DFT results

BiSbSTe2, isolated sheet | revPBE+D3(BJ) (remark: doubtful) | ionization potential: 4.79 eV
BiSbI6, isolated sheet | HSE06@PBE | ionization potential: 6.55 eV
WMoO6, sheet | DFT (PBEsol) (remark: doubtful) | ionization potential: 8.21 eV
HfSe2, isolated sheet | DFT (PBE) | ionization potential: 5.57 eV
ordered Sn0.5Ge0.5Se, isolated sheet, +1.5% in-plane biaxial strain | rev-vdW-DF2 | ionization potential: 5.13 eV
GaSe, sheet, +0.5% uniaxial strain along a shortest lattice vector | r2SCAN meta-GGA | ionization potential: 6.06 eV
Zr2SnPtS8, isolated sheet | HSE06 hybrid DFT | ionization potential: 6.84 eV
SnBiSbTe4, isolated sheet | DFT (PBEsol) | ionization potential: 4.98 eV
Sb2Se3, isolated sheet | HSE06 hybrid DFT | ionization potential: 5.53 eV
GaS, isolated sheet | r2SCAN meta-GGA | ionization potential: 6.51 eV
Bi3SbTe6, isolated sheet | PBE+D3(BJ) (remark: doubtful) | ionization potential: 4.42 eV
CrAsS4, isolated sheet, +0.75% in-plane biaxial strain | DFT (PBE) (remark: not the ground state) | ionization potential: 5.68 eV
SnSe, sheet, +1.2% biaxial strain in its plane | DFT-LDA | ionization potential: 4.59 eV
TlGaSe2, isolated sheet | HSE06@PBE (remark: doubtful) | ionization potential: 5.66 eV
CrGeTe3, isolated sheet | RPBE | ionization potential: 4.76 eV
WTe2, sheet, +1.6% uniaxial strain in its plane, at right angles to a shortest lattice vector | r2SCAN+rVV10 | ionization potential: 4.91 eV
BiSbS3, sheet | HSE06@PBE (remark: doubtful) | ionization potential: 6.55 eV
Ge2SSe, sheet, +0.5% biaxial strain in its plane | DFT (PBEsol) | ionization potential: 4.47 eV
CdBi2Te4, isolated sheet | WC | ionization potential: 5.27 eV
MoSeTe, isolated sheet, +1% in-plane biaxial strain | LAK (remark: doubtful) | ionization potential: 5.73 eV
WSSe, sheet, +4% uniaxial strain along a shortest lattice vector | r2SCAN meta-GGA | ionization potential: 5.54 eV
ZrSnS4, sheet | HSE06@PBE | ionization potential: 7.20 eV
Bi3SbSe2Te4, sheet, +1.5% biaxial strain in its plane | PBE+rVV10L (remark: doubtful) | ionization potential: 5.76 eV
In5GaS6, sheet | DFT (PBE) (remark: doubtful) | ionization potential: 6.43 eV
GeSe, isolated sheet, uniaxial strain ε_yy = +1%, y in-plane and ⊥ shortest lattice vector | DFT (PBE) | ionization potential: 4.22 eV
Hf2ZrS3Se3, isolated sheet, ε = +2% along the shortest lattice translation, zero transverse strain | DFT (PBEsol) | ionization potential: 5.90 eV
ScCl3, isolated sheet | LDA+U | ionization potential: 8.20 eV
MoO3, isolated sheet, +2.4% in-plane biaxial strain | DFT (PBE) | ionization potential: 8.63 eV
VReSe4, sheet, on the lattice of VReS4 | r2SCAN meta-GGA | ionization potential: 5.16 eV
MoSe2, isolated sheet, uniaxial strain ε_yy = +1.2%, y in-plane and ⊥ shortest lattice vector | HSE06@PBE | ionization potential: 5.43 eV
PbBr2, isolated sheet | r2SCAN meta-GGA | ionization potential: 7.29 eV
Bi2InSbTe6, isolated sheet, +1% in-plane biaxial strain | DFT (PBEsol) (remark: doubtful) | ionization potential: 5.25 eV